We ran r2SCAN with a full core hole on an O atom (neighbours Ga at 1.85 Å (which has 4 O), Zn at 2.00 Å (4 O), In at 2.11 Å (5 O)) in low-density non-crystalline InGaZnO₄ (mass density 4.75 g/cm³) (quenched, defect-free, sample ID 1, 1 eV broadening applied, energy calibrant: measured ZnO peak) (remark: not checked against measurements; a learned potential made the glass) and found that its O K-edge σ_abs at peak 1 of 3 is 1.08 Mb, its cross section at the 2nd of 3 maxima in the O K-edge NEXAFS is 0.69 Mb and its O K-edge absorption cross section at the 3rd of 3 peaks is 0.65 Mb.
We ran LAK with a full core hole on r2SCAN geometries on an O atom (neighbours Zn at 2.05 Å (which has 4 O), In at 2.15 Å (6 O), In at 2.21 Å (5 O), In at 2.27 Å (6 O); 2.4 Å from the defect) at an O vacancy (charge +2; the missing O was bonded to 4 In; nearest metals In at 2.2 Å, In at 2.4 Å, In at 2.4 Å, In at 2.4 Å and Zn at 3.6 Å) in amorphous In-Ga-Zn oxide (In:Ga:Zn = 5:1:3) (1 eV broadening, energy scale calibrated to ZnO's measured peak) (remark: not checked against measurements; a learned potential made the glass) and found that its O K-edge σ_abs at peak 1 of 3 is 1.06 Mb, its cross section at the 2nd of 3 maxima in the O K-edge NEXAFS is 0.79 Mb and its O K-edge absorption cross section at the 3rd of 3 peaks is 0.34 Mb.
We ran LAK with a full core hole on r2SCAN geometries on the mean spectrum of 8 random O atoms in amorphous phase of In-Ga-Zn-O with 3:1:1 cation stoichiometry (quenched, defect-free, sample ID 4, 1 eV broadening applied, energy calibrant: measured ZnO peak) (remark: not checked against measurements; a learned potential made the glass) and found that its O K-edge σ_abs at peak 1 of 2 is 0.88 Mb and its cross section at the 2nd of 2 maxima in the O K-edge NEXAFS is 0.84 Mb.
When an O atom (neighbours Zn at 1.92 Å (which has 5 O), Zn at 1.98 Å (5 O), Zn at 2.01 Å (4 O), In at 2.19 Å (5 O)) in amorphous phase of In-Ga-Zn-O with 1:1:2 cation stoichiometry (quenched, defect-free, sample ID 3, 1 eV broadening applied, energy calibrant: measured ZnO peak) is calculated with r2SCAN with half a core hole (remark: not checked against measurements; a learned potential made the glass), the O K-edge σ_abs at peak 1 of 4 is 0.91 Mb, the cross section at the 2nd of 4 maxima in the O K-edge NEXAFS is 0.88 Mb, the O K-edge absorption cross section at the 3rd of 4 peaks is 1.14 Mb and the O K-edge absorption cross section at the 4th of 4 peaks is 0.91 Mb.
When an O atom (neighbours Ga at 1.84 Å (which has 4 O), In at 2.03 Å (5 O), In at 2.21 Å (6 O)) in amorphous In-Ga-O with In:Ga = 1:1 (quenched configuration 2, free of defects, after an energy-lowering rearrangement, broadening width 1 eV, measured ZnO peak used as the energy calibration standard) is calculated with r2SCAN with half a core hole (remark: not checked against measurements; a learned potential made the glass), the O K-edge σ_abs at peak 1 of 3 is 1.13 Mb, the cross section at the 2nd of 3 maxima in the O K-edge NEXAFS is 1.03 Mb and the O K-edge absorption cross section at the 3rd of 3 peaks is 0.51 Mb.
We ran r2SCAN with half a core hole on the mean spectrum of 8 random O atoms in Ga₂O₃ in the amorphous phase (quenched, defect-free, sample ID 2, 1 eV broadening applied, energy calibrant: measured ZnO peak) (remark: not checked against measurements; a learned potential made the glass) and found that its O K-edge σ_abs at peak 1 of 2 is 1.07 Mb and its cross section at the 2nd of 2 maxima in the O K-edge NEXAFS is 0.99 Mb.
When an O atom (neighbours Ga at 1.81 Å (which has 4 O), Ga at 1.92 Å (5 O), In at 2.19 Å (6 O); 1.67 Å from the defect) at an O vacancy (charge +2; the missing O was bonded to 3 Ga; nearest metals Ga at 2.0 Å, Ga at 2.1 Å, Ga at 2.2 Å, Zn at 2.7 Å and Zn at 3.1 Å) in amorphous phase of In-Ga-Zn-O with 1:2:1 cation stoichiometry (broadened by 1 eV, energy scale aligned to the experimental peak of ZnO) is calculated with LAK with a full core hole on r2SCAN geometries (remark: not checked against measurements; a learned potential made the glass), the O K-edge σ_abs at peak 1 of 3 is 1.35 Mb, the cross section at the 2nd of 3 maxima in the O K-edge NEXAFS is 0.62 Mb and the O K-edge absorption cross section at the 3rd of 3 peaks is 0.50 Mb.
When an O atom (neighbours Zn at 1.96 Å (which has 4 O), Zn at 2.06 Å (4 O), In at 2.11 Å (6 O), In at 2.13 Å (5 O)) in amorphous phase of In-Ga-Zn-O with 3:1:2 cation stoichiometry (quenched, defect-free, sample ID 4, 1 eV broadening applied, energy calibrant: measured ZnO peak) is calculated with r2SCAN with a full core hole (remark: not checked against measurements; a learned potential made the glass), the O K-edge σ_abs at peak 1 of 3 is 1.21 Mb, the cross section at the 2nd of 3 maxima in the O K-edge NEXAFS is 0.67 Mb and the O K-edge absorption cross section at the 3rd of 3 peaks is 0.48 Mb.
When an O atom (neighbours Zn at 1.98 Å (which has 4 O), In at 2.06 Å (5 O), In at 2.09 Å (6 O)) in amorphous phase of In-Ga-Zn-O with 2:1:1 cation stoichiometry (quenched, defect-free, sample ID 2, 1 eV broadening applied, energy calibrant: measured ZnO peak) is calculated with r2SCAN with half a core hole (remark: not checked against measurements; a learned potential made the glass), the O K-edge σ_abs at peak 1 of 4 is 0.91 Mb, the cross section at the 2nd of 4 maxima in the O K-edge NEXAFS is 0.96 Mb, the O K-edge absorption cross section at the 3rd of 4 peaks is 0.94 Mb and the O K-edge absorption cross section at the 4th of 4 peaks is 0.46 Mb.
When an O atom (of a hydroxyl; neighbours In at 2.16 Å (which has 5 O), In at 2.33 Å (5 O), In at 2.34 Å (6 O); H at 0.967 Å; 0.97 Å from the defect) at interstitial H (charge +1; as a hydroxyl; nearest metals In at 2.7 Å, In at 2.7 Å, In at 2.7 Å, In at 2.8 Å and In at 2.9 Å) in amorphous In2O3 (1 eV broadening, energy scale calibrated to ZnO's measured peak) is calculated with r2SCAN with half a core hole (remark: not checked against measurements; a learned potential made the glass), the absorption cross-section at the only O K-edge peak is 1.30 Mb.